DFT results

## AlB2-type GdB₂, (10-10) surface, outermost layer Gd, subsurface B and, on the other side, outermost layer B, subsurface B
r²SCAN results
average surface formation energy: 2.22 J/m^2
half the trace of the mean surface stress tensor (tensile positive): 1.9 N/m

## ZrV₆P₄ in No. 187, (10-10) surface, outermost layer 2 P, subsurface V and, on the other side, outermost layer V, subsurface 2 V
r²SCAN results
average surface formation energy: 1.99 J/m^2
half the trace of the mean surface stress tensor (tensile positive): 0.5 N/m

## Heusler CuAuZn2 in Fm-3m, (111) surface, ending in Cu over Zn and, on the other side, ending in Zn over Au
r²SCAN results
average surface formation energy: 1.21 J/m^2
half the trace of the mean surface stress tensor (tensile positive): 1.4 N/m

## Zr₂Pd₃Cu in No. 99, (001) surface, outermost layer Pd, subsurface Zr
r²SCAN results
average surface formation energy: 1.81 J/m^2
half the trace of the mean surface stress tensor (tensile positive): 1.9 N/m